Calculated properties

Rh5PdGa6 (space group Immm) by r²SCAN -> absorption cross section per unit volume of a small sphere in water from 400 to 700 nm 18 μm²/μm³, absorption cross section per unit volume of a small sphere in water from 700 to 1350 nm 7.5 μm²/μm³
MoFeAl (space group I4mm) by r²SCAN -> d<sub>NN</sub>(Fe–Al) 2.52 Å, d<sub>NN</sub>(Mo–Fe) 2.55 Å
PdPtTe<sub>3</sub> (space group R-3) by r²SCAN+rVV10 -> intraband plasma frequency 3.52 eV, RMS Fermi velocity 5.20 ×10⁵ m/s, bulk resistivity × electron mean free path 21.7 ×10⁻¹⁶ Ω m², minimum plasma energy ħω_p 3.40 eV, plasma frequency along the direction where it is highest 3.59 eV, electrical resistivity times electron mean free path (ρ·λ) for transport along the best axis 21.1 ×10⁻¹⁶ Ω m²
Tl<sub>2</sub>CaUSe<sub>4</sub> (space group P2/m) by r²SCAN+rVV10 -> net magnetization 0.25 Bohr magnetons per atom
cubic Cs2ThI6 (space group Fm-3m) by r²SCAN+rVV10 -> energy above the convex hull 0.0 meV per atom, E<sub>coh</sub> per atom 3.49 eV atom⁻¹, mass density 4.91 g/cm³, spin-orbit-corrected formation energy per atom -1.626 eV atom⁻¹
FeRh<sub>4</sub>Cu (space group P4/mmm) by r²SCAN -> iron 3d occupation number per atom 6.5, normalized first moment of the occupied Fe 3d projected density of states about E<sub>F</sub> -3.67 eV, rhodium 4d occupation number per atom 8.3, normalized first moment of the occupied Rh 4d projected density of states about E<sub>F</sub> -2.92 eV, copper 3d occupation number per atom 9.7, normalized first moment of the occupied Cu 3d projected density of states about E<sub>F</sub> -2.79 eV
Pb3TeO6 (space group R-3) by r²SCAN shifted to the HSE06 gap -> index of refraction at 589 nm for light polarized perpendicular to the c-axis 2.35, RI at 589 nm (along c) 2.32
Ag<sub>3</sub>Au<sub>12</sub>Zn (space group P4/mmm) by r²SCAN -> intraband plasma frequency 7.47 eV, RMS Fermi velocity 11.6 ×10⁵ m/s, bulk resistivity × electron mean free path 10.5 ×10⁻¹⁶ Ω m², minimum plasma energy ħω_p 7.44 eV, plasma frequency along the direction where it is highest 7.48 eV, electrical resistivity times electron mean free path (ρ·λ) for transport along the best axis 10.4 ×10⁻¹⁶ Ω m²
K2LaPuS4 (space group P2/m) by r²SCAN+rVV10 -> d<sub>NN</sub>(Pu–S) 2.82 Å, d<sub>NN</sub>(La–S) 2.89 Å, d<sub>NN</sub>(K–S) 3.18 Å
Ba2MnPuS5 (space group Cmc21) by r²SCAN+rVV10 shifted to the HSE06 gap -> static index of refraction (electronic only) 2.52, electronic contribution to the dielectric constant 6.35, real part of the complex refractive index at 589 nm 2.45, long-wavelength Δn 0.248, Δn(589 nm) 0.423, absorption threshold for vertical transitions at α = 1 μm⁻¹ 1.31 eV
La3Fe2Al3 (space group C2/m) by r²SCAN -> elastic constant C<sub>11</sub> 103 GPa, elastic constant C<sub>12</sub> 55.2 GPa, elastic constant C<sub>13</sub> 3.7 GPa, elastic constant C<sub>22</sub> 105 GPa, elastic constant C<sub>23</sub> 44.9 GPa, elastic constant C<sub>33</sub> 99.4 GPa
Mg<sub>2</sub>Co<sub>3</sub>Ga<sub>4</sub> (space group Fmmm) by r²SCAN -> average net Bader charge per Mg atom 1.60 e, average net Bader charge per Co atom -0.59 e, average net Bader charge per Ga atom -0.36 e